{"compound": "LiNbRhTl", "space_group": "F-43m", "method": "EV93", "remark": "doubtful", "average high-frequency dielectric constant": 27.76, "long-wavelength refractive index n_∞ averaged over polarisation directions": 5.269}
{"compound": "ordered Cd0.25Mg0.75O", "space_group": "R-3m", "method": "AK13", "average high-frequency dielectric constant": 3.327, "long-wavelength refractive index n_∞ averaged over polarisation directions": 1.824, "extraordinary minus ordinary refractive index": 0.009}